polar Pca2_1 Hf0.5Zr0.5O2(111) slab between the (0001) faces of two ruthenium electrodes shorted together, 6 cation planes thick, ordered alloy, hcp Ru strained to fit the film, abrupt single-domain model, polarization counted from cubic fluorite, with La in place of all the outermost cations and 1/2 O removed for each outermost cation at its top interface, polarized toward the top interface, planes counted from the interface that the polarization points away from / r2SCAN+rVV10 (remark: not checked against measurements) / out-of-plane polar offset Δz(cation–anion) at cation plane 1: 0.16 Å / out-of-plane polar offset Δz(cation–anion) at cation plane 2: 0.19 Å / out-of-plane polar offset Δz(cation–anion) at cation plane 3: 0.18 Å / out-of-plane polar offset Δz(cation–anion) at cation plane 4: 0.17 Å / out-of-plane polar offset Δz(cation–anion) at cation plane 5: 0.19 Å
tetragonal BaTiO3(001) film (space group P4mm) between two short-circuited RuO2-terminated SrRuO3(001) electrodes, 17 cation planes thick, ending in BaO, cubic perovskite SrRuO3 strained to fit the film, abrupt single-domain model, planes counted from the interface that the polarization points away from / r2SCAN+rVV10 (remark: not checked against measurements) / out-of-plane polar offset Δz(cation–anion) at cation plane 1: 0.03 Å / out-of-plane polar offset Δz(cation–anion) at cation plane 2: 0.08 Å / out-of-plane polar offset Δz(cation–anion) at cation plane 3: 0.07 Å / out-of-plane polar offset Δz(cation–anion) at cation plane 4: 0.08 Å / out-of-plane polar offset Δz(cation–anion) at cation plane 5: 0.07 Å / out-of-plane polar offset Δz(cation–anion) at cation plane 6: 0.08 Å
a shorted capacitor of wurtzite Al0.67Sc0.33N (0001) between Pt(111) electrodes, 8 cation planes thick, ordered alloy with zigzag chains of the rarer cation, at +2% biaxial strain, fcc Pt strained to fit the film, abrupt single-domain model, planes counted from the interface that the polarization points away from / r2SCAN+rVV10 (remark: not checked against measurements) / out-of-plane polar offset Δz(cation–anion) at cation plane 1: 0.37 Å / out-of-plane polar offset Δz(cation–anion) at cation plane 2: 0.43 Å / out-of-plane polar offset Δz(cation–anion) at cation plane 3: 0.43 Å / out-of-plane polar offset Δz(cation–anion) at cation plane 4: 0.43 Å / out-of-plane polar offset Δz(cation–anion) at cation plane 5: 0.43 Å / out-of-plane polar offset Δz(cation–anion) at cation plane 6: 0.43 Å